compound & case & functional & remark & result \\
\hline
gas-phase transition state leading from Pt(CH2CHCH2)2 and Si2H6 to the oxidative-addition product Pt(CH2CHCH2)2(SiH3)2 & singlet PES & ωB97X-D3(BJ) & - & d(Si–Si) of the breaking bond 2.43 Å; Si-Si Mayer bond order (breaking bond) 0.83; Pt-Si distance (forming bond) 2.69 Å; Mayer bond order of the forming Pt-Si bond 0.30 \\
second transition state in the aqueous cleavage of the Si-Si bond of Si(OSiH3)2(SiH3)-SiH3 (a cluster model of silicon under its native oxide) by water & 3 further explicit waters, in pure water, direct path with no adduct; at this point: 3 H transfers & B3LYP-D4/C-PCM & - & Si–Si distance to the leaving group 4.039 Å; modulus of the imaginary frequency ωi 855 cm-1 \\
the first transition state in the aqueous oxidation of the Si-Si bond of SiH(SiH3)2-SiH3 (a cluster model of silicon) by H2O2 with NH3 & 3 further explicit waters, etchant at 1 mol/L, its parts already together, multistep oxidation; at this point: Si-O forms & B3LYP-D4/C-PCM & - & Si–Si distance to the leaving group 2.346 Å; modulus of the imaginary frequency ωi 78 cm-1 \\
first transition state in the aqueous cleavage of the Si-Si bond of Si(OH)3-SiH3 (a cluster model of silicon) by OH⁻ & no further explicit waters, etchant at 1 mol/L, associative path; at this point: Si-O forms & B3LYP-D4/C-PCM & - & Si–Si distance to the leaving group 2.330 Å; modulus of the imaginary frequency ωi 144 cm-1; Si-O distance (forming bond) 2.455 Å; angle between the incoming and leaving groups at the reaction center 81 deg \\
aqueous SiH2-SiH2 in the ring SiH2(SiH2)3 & reactant state, dash marks the bond to be attacked & B3LYP-D4/C-PCM & - & Si–Si distance to the leaving group 2.366 Å \\
second transition state in the aqueous oxidation of the Si-Si bond of SiH2(OH)-SiH2BH3⁻ (a cluster model of boron-doped silicon) by H2O2 & 3 further explicit waters, etchant at 1 mol/L, multistep oxidation; at this point: Si-O forms, Si-Si breaks, O-O breaks and 3 H transfers & B3LYP-D4/C-PCM & - & Si–Si distance to the leaving group 2.422 Å; modulus of the imaginary frequency ωi 490 cm-1 \\
first transition state in the aqueous oxidation of the Si-Si bond of Si(SiH3)(OH)2-SiH3 (a cluster model of silicon) by H2O2 & 3 further explicit waters, etchant at 1 mol/L, multistep oxidation; at this point: Si-O forms and H transfer & B3LYP-D4/C-PCM & - & Si–Si distance to the leaving group 2.359 Å; modulus of the imaginary frequency ωi 360 cm-1; Si-O distance (forming bond) 2.000 Å; angle between the incoming and leaving groups at the reaction center 88 deg \\
reactant complex (RC) of the oxidative addition Mo(CO)5(g) + Si2H6(g) → Mo(SiH3)2(CO)5(g) & multiplicity: singlet & ωB97X-D3(BJ) & - & breaking Si–Si bond length 2.32 Å; Si–Si Mayer bond order (breaking bond) 0.93; Mo···Si separation for the shorter bond made in the reaction 2.77 Å; Mayer bond order of the shorter Mo-Si bond formed in the reaction 0.39; r(Mo–Si) for the longer of the bonds formed in the reaction 3.99 Å; Mayer bond order of the longer Mo-Si bond formed in the reaction 0.00 \\
first intermediate in the aqueous oxidation of the Si-Si bond of Si(OH)3-SiH2OH (a cluster model of silicon) by HO2⁻ & 3 further explicit waters, etchant at 1 mol/L, multistep oxidation; at this point: with the bond whole & B3LYP-D4/C-PCM & - & Si–Si distance to the leaving group 2.357 Å \\
first transition state in the aqueous oxidation of the Si-Si bond of SiH2(OH)-SiH(SiH3)2 (a cluster model of silicon) by peracetic acid & 3 further explicit waters, etchant at 1 mol/L, multistep oxidation; at this point: Si-O forms and H transfer & B3LYP-D4/C-PCM & - & Si–Si distance to the leaving group 2.349 Å; modulus of the imaginary frequency ωi 146 cm-1; Si-O distance (forming bond) 2.205 Å; angle between the incoming and leaving groups at the reaction center 86 deg \\
first transition state in the aqueous cleavage of the Si-Si bond of Si(SiH3)(PH2)(OH)-SiH3 (a cluster model of silicon with phosphorus) by HF2⁻ & 3 further explicit waters, etchant at 1 mol/L, associative path; at this point: Si-F forms and 2 H transfers & B3LYP-D4/C-PCM & - & Si–Si distance to the leaving group 2.352 Å; modulus of the imaginary frequency ωi 104 cm-1; Si-F distance (forming bond) 2.131 Å; angle between the incoming and leaving groups at the reaction center 79 deg \\
the gas-phase oxidative addition Rh(CH2CHCH2)(CO) + Si2H6 → Rh(CH2CHCH2)(SiH3)2(CO) & - & ωB97X-D3(BJ) & the bond is only partly broken in the product & silicon–silicon distance for the ruptured bond in the reaction product 2.76 Å; Mayer bond order of the broken Si–Si bond in the product 0.30; Rh-Si distance (shorter new bond in the product) 2.30 Å; Rh-Si Mayer bond order (shorter new bond in the product) 0.85; Rh-Si distance (longer new bond in the product) 2.33 Å; Rh-Si Mayer bond order (longer new bond in the product) 0.80 \\